Simulation summary

crystal; system; theory; remark; result
β-Ga2O3; interstitial chromium (Cr_i); DD-RSH-CAM; "a lower state may be missing; less sure for a partly filled d or f shell; an unsure finite-size correction; the carriers may be the host's own; a charge may not be stable; the host's gap may be too wide; this method missed its lab check"; "trap level E_t − E_v (5+/4+) 0.33 eV; trap depth E_c − E_t (5+/4+) 5.41 eV"
rock-salt MgO; substitutional palladium on the magnesium site (Pd_Mg); r2SCAN with HSE06 band edges; "less sure for a partly filled d or f shell; the host's gap may be too narrow"; "trap level E_t − E_v (2+/+) 1.91 eV; trap depth E_c − E_t (2+/+) 4.63 eV; trap level E_t − E_v (+/0) 2.43 eV; trap depth E_c − E_t (+/0) 4.11 eV; trap level E_t − E_v (0/-) 4.53 eV; trap depth E_c − E_t (0/-) 2.01 eV"